Task: estimate the DFT-HSE06 result for an isolated sheet of ZrSSe (in-plane εxx = εyy = +2%) (remark: doubtful).
Answer: conduction band minimum below the vacuum level 4.88 eV